Calculated properties

Within r2SCAN+rVV10, HNEtMe adsorbed on hydroxylated monoclinic HfO2(-111), with 2.3 terminal OH and 2.3 bridging OH per nm² (molecular adsorption, coverage 0.76 nm⁻²) is found to have a closest bonding distance of adsorbate N to surface Hf of 2.44 angstrom, a minimum H-bond length, adsorbate N-H···O (H···acceptor distance) of 1.86 angstrom, a largest C-N bond length change, adsorbed minus free molecule of 0.027 angstrom, a largest N-H bond length change, adsorbed minus free molecule of 0.015 angstrom and a largest C-H bond length change, adsorbed minus free molecule of -0.013 angstrom.